Computed values

amorphous SiO2 with 4.1 OH per nm², etch step (*O)2SiF2 + Cl2(g) → (*O)SiClF2 + *OCl (Cl2 breaking the Si-O back bond; once the site has reacted with 1 HF), at the Si that starts bonded to F at 1.57, F at 1.58, O at 1.61 and O at 1.61 Å, whose 1.61 Å bond breaks, 1.45 nm² cell
functional: r²SCAN+rVV10
remark: one patch of a glass that a learned potential made; one site of one small amorphous model; the surface is metastable, as it has a lower form; so low a frequency is only rough
TS imag. freq. (lower limit): 109 1/cm